DFT results

## Ni₄Ti₅P₄ (No. 2), neutral vacancy on the titanium sublattice (V_Ti) (11-fold site), 26-atom host supercell, chemical potentials taken from the elemental phases
PET-OMat-S (machine-learned potential) results
formation energy: 3.21 eV

## (110) post-perovskite IrCaO₃ surface, t_film = 6.0 Å
DFT (r2SCAN) results
DOS near EF (about ±0.2 eV): 0.331 states/eV per atom
spin polarisation of the electronic states near the Fermi level: 10.51 %